Simulation summary

crystal  space group  functional  result
FeSbO4  I41md  r²SCAN  energy by which the lowest altermagnetic ordering is favored over its best non-AM competitor 50.9 meV per magnetic atom; average altermagnetic (AM) splitting of opposite-spin bands 0.193 eV; maximum altermagnetic spin splitting 0.73 eV
CsFeO₂  P4₁2₁2  r2SCAN+U  energy by which the lowest altermagnetic ordering is favored over its best non-AM competitor 159.3 meV per magnetic atom; average altermagnetic (AM) splitting of opposite-spin bands 0.020 eV; maximum altermagnetic spin splitting 0.16 eV
Na₂FeCl₄  I4₁/amd  r2SCAN+U  energy by which the lowest altermagnetic ordering is favored over its best non-AM competitor 0.4 meV per magnetic atom; average altermagnetic (AM) splitting of opposite-spin bands 0.026 eV; maximum altermagnetic spin splitting 0.17 eV
CoFeO(AsO₄)  C2/c  PBE+U  energy by which the lowest altermagnetic ordering is favored over its best non-AM competitor 14.4 meV per magnetic atom; average altermagnetic (AM) splitting of opposite-spin bands 0.079 eV; maximum altermagnetic spin splitting 0.45 eV
La₂FeAs₄  Fmm2  r²SCAN  energy by which the lowest altermagnetic ordering is favored over its best non-AM competitor 3.5 meV per magnetic atom; average altermagnetic (AM) splitting of opposite-spin bands 0.032 eV; maximum altermagnetic spin splitting 0.20 eV; maximum spin polarization of the current over all directions 1 %
Tl₄Cu₂Fe₄O₉  C2  r²SCAN  energy by which the lowest altermagnetic ordering is favored over its best non-AM competitor 1.1 meV per magnetic atom; average altermagnetic (AM) splitting of opposite-spin bands 0.012 eV; maximum altermagnetic spin splitting 0.10 eV
MnTiO₃  R3c  PBE+U  energy by which the lowest altermagnetic ordering is favored over its best non-AM competitor 0.8 meV per magnetic atom; maximum altermagnetic spin splitting 0.12 eV
MgMn₂(BO₃)₂  P2₁2₁2  r²SCAN  energy by which the lowest altermagnetic ordering is favored over its best non-AM competitor 0.7 meV per magnetic atom; average altermagnetic (AM) splitting of opposite-spin bands 0.063 eV; maximum altermagnetic spin splitting 0.29 eV
NiFeVO5  C2/c  PBE+U  energy by which the lowest altermagnetic ordering is favored over its best non-AM competitor 20.0 meV per magnetic atom; average altermagnetic (AM) splitting of opposite-spin bands 0.053 eV; maximum altermagnetic spin splitting 0.29 eV
BaRu2O6  F222  r²SCAN  energy by which the lowest altermagnetic ordering is favored over its best non-AM competitor 0.1 meV per magnetic atom; average altermagnetic (AM) splitting of opposite-spin bands 0.030 eV; maximum altermagnetic spin splitting 0.20 eV
K3Mn2P2F  P4/nmm  r²SCAN  energy by which the lowest altermagnetic ordering is favored over its best non-AM competitor 0.0 meV per magnetic atom; average altermagnetic (AM) splitting of opposite-spin bands 0.023 eV; maximum altermagnetic spin splitting 0.13 eV
Ti4Fe2As3  Amm2  GGA-PBE  energy by which the lowest altermagnetic ordering is favored over its best non-AM competitor 1.0 meV per magnetic atom; average altermagnetic (AM) splitting of opposite-spin bands 0.058 eV; maximum altermagnetic spin splitting 0.37 eV; maximum spin polarization of the current over all directions 8 %
FeBr2  Pnma  r2SCAN+U+rVV10  energy by which the lowest altermagnetic ordering is favored over its best non-AM competitor 2.2 meV per magnetic atom
Mn₂OSe  I4̄2d  r²SCAN  energy by which the lowest altermagnetic ordering is favored over its best non-AM competitor 5.5 meV per magnetic atom
ordered Rb₀.₅Li₀.₅FeO₂  Pma2  r²SCAN  energy by which the lowest altermagnetic ordering is favored over its best non-AM competitor 47.6 meV per magnetic atom; average altermagnetic (AM) splitting of opposite-spin bands 0.015 eV; maximum altermagnetic spin splitting 0.08 eV
CoNbTe₂  P2₁/c  r2SCAN+rVV10  energy by which the lowest altermagnetic ordering is favored over its best non-AM competitor 3.0 meV per magnetic atom; average altermagnetic (AM) splitting of opposite-spin bands 0.048 eV; maximum altermagnetic spin splitting 0.29 eV; maximum spin polarization of the current over all directions 6 %
AgCoF5  C2/c  PBE+U  energy by which the lowest altermagnetic ordering is favored over its best non-AM competitor 36.4 meV per magnetic atom; average altermagnetic (AM) splitting of opposite-spin bands 0.014 eV; maximum altermagnetic spin splitting 0.07 eV
Ba₂Co₂O₅  Pba2  r2SCAN+U  energy by which the lowest altermagnetic ordering is favored over its best non-AM competitor 4.2 meV per magnetic atom; average altermagnetic (AM) splitting of opposite-spin bands 0.012 eV; maximum altermagnetic spin splitting 0.10 eV
SnVCl₄  I2₁2₁2₁  PBE+U  energy by which the lowest altermagnetic ordering is favored over its best non-AM competitor 0.0 meV per magnetic atom; average altermagnetic (AM) splitting of opposite-spin bands 0.078 eV; maximum altermagnetic spin splitting 0.35 eV
LiFe₂OF₅  Cm  PBE+U  energy by which the lowest altermagnetic ordering is favored over its best non-AM competitor 30.2 meV per magnetic atom; average altermagnetic (AM) splitting of opposite-spin bands 0.096 eV; maximum altermagnetic spin splitting 0.41 eV
Mn₅CoGa₂  Pmn2₁  r²SCAN  energy by which the lowest altermagnetic ordering is favored over its best non-AM competitor 44.9 meV per magnetic atom; average altermagnetic (AM) splitting of opposite-spin bands 0.036 eV; maximum altermagnetic spin splitting 0.23 eV; maximum spin polarization of the current over all directions 56 %
FeO(OH)  Pna21  r²SCAN  energy by which the lowest altermagnetic ordering is favored over its best non-AM competitor 38.5 meV per magnetic atom